Computed values

optB88-vdW//rev-vdW-DF2 gives the reaction HCOOH* → HCOO* + H* on Mo(321) (remark: the same calculation in rev-vdW-DF2 missed its lab check) an E_a from the adsorbed reactant of 0.69 eV and an E_TS relative to the gas-phase reactant of -1.07 eV.

RPBE//rev-vdW-DF2 gives the reaction Al(Me-amd)(C2H5)2* → Al(C2H5)2* + Me-amd* on Al-terminated θ-CuAl2(001) (Me-amd: N,N'-dimethylacetamidinate) (remark: a lower path, on which other bonds change too, may exist; DFT didn't follow the whole path) an E_a from the adsorbed reactant of 1.29 eV and an E_TS relative to the gas-phase reactant of 1.37 eV.

r2SCAN+rVV10//rev-vdW-DF2 predicts that the reaction SiF3CH3* → CH3* + SiF3* on Ru/Si-terminated CsCl-type RuSi(110) (remark: the same calculation in rev-vdW-DF2 missed its lab check; DFT didn't follow the whole path) has an E_a from the adsorbed reactant of 1.14 eV and an E_TS relative to the gas-phase reactant of 0.79 eV.

rev-vdW-DF2 gives cyclo[C(C(C)(CH2))CCHC(CH2)CHCH](ads) → cyclo[C(C(C)(CH2))CCC(CH2)CHCH](ads) + H(ads) on Ru(10-15) (remark: this method missed its lab check) an E_a from the adsorbed reactant of 0.45 eV.

rev-vdW-DF2 predicts that Al(CH3CH(CH2)CH3)2(Me-amd)* → Al(CH3CH(CH2)CH3)(Me-amd)* + CH3CH(CH2)CH3* on the Al/Ni-terminated NiAl(110) surface (Me-amd: N,N'-dimethylacetamidinate) (remark: this method missed its lab check) has an E_a from the adsorbed reactant of 0.28 eV and an E_TS relative to the gas-phase reactant of -1.24 eV.

r2SCAN+rVV10//rev-vdW-DF2 predicts that SiCl2F* -> SiClF* + Cl* on PtSi(011) with Si termination, in the b < a < c setting (remark: the same calculation in rev-vdW-DF2 missed its lab check) has an E_a from the adsorbed reactant of 0.43 eV.

optB88-vdW//rev-vdW-DF2 predicts that SiH3F* -> SiH3* + F* on IrSi(011) with Si termination, in the b < a < c setting (remark: the same calculation in rev-vdW-DF2 missed its lab check; it probably has a faster way to split) has an E_a from the adsorbed reactant of 0.44 eV and an E_TS relative to the gas-phase reactant of 0.14 eV.

r2SCAN+rVV10//rev-vdW-DF2 gives the reaction N2H4* → 2 NH2* on Mo/N-terminated β-Mo2N(001) (remark: the same calculation in rev-vdW-DF2 missed its lab check) an E_a from the adsorbed reactant of 0.31 eV and an E_TS relative to the gas-phase reactant of -1.60 eV.